DFT results

With DFT-HSE06, we obtain for CdCoSnSe4 (#82) (remark: not the ground state) a magnetization M of 0.43 μB per atom.